Simulation summary

HgTeF6 [P-31c] by DFT-r2SCAN -> ΔE<sub>f</sub> -1.89 eV/atom
Ho4O4(BO3)Cl [P21/c] by DFT-r2SCAN -> stiffness coefficient c<sub>46</sub> -7.3 GPa
MgFeAs2O7 [P21/c] by r2SCAN+U shifted to the HSE06 gap -> refractive index n for 589 nm light polarised at 52° to the c axis 1.78, 589 nm refractive index along an indicatrix axis inclined at 28° to a 1.82, refractive index along the b axis at 589 nm 1.83
Co<sub>5</sub>Al [Cmmm] by DFT-r2SCAN -> logarithmic derivative of the magnetic moment with respect to volume 0.48, bulk modulus −V(∂P/∂V) 188 GPa
Fe<sub>5</sub>Rh<sub>4</sub>Pd [P4/mmm] by DFT-r2SCAN -> ΔE<sub>f</sub> -0.19 eV/atom
FeGe<sub>3</sub> [P-1] by DFT-r2SCAN -> average net Bader charge per Fe atom -0.07 e, average net Bader charge per Ge atom 0.02 e
Na<sub>2</sub>LaTcN<sub>4</sub> [Pmn2<sub>1</sub>] by DFT-r2SCAN -> number of 5d electrons per lanthanum atom in filled states 1.4, occupied La 5d band center relative to the valence band maximum -2.19 eV, number of 4f electrons per lanthanum atom in filled states 0.2, occupied La 4f band center relative to the valence band maximum -1.29 eV, number of 4d electrons per technetium atom in filled states 4.5, occupied Tc 4d band center relative to the valence band maximum -4.04 eV
AgAu3Al2 [C2/m] by DFT-r2SCAN -> number of 4d electrons per silver atom in filled states 9.8, centroid of the occupied Ag 4d PDOS (E<sub>F</sub> = 0) -4.91 eV, number of 5d electrons per gold atom in filled states 9.7, centroid of the occupied Au 5d PDOS (E<sub>F</sub> = 0) -5.18 eV, number of 3p electrons per aluminum atom in filled states 2.4, centroid of the occupied Al 3p PDOS (E<sub>F</sub> = 0) -4.35 eV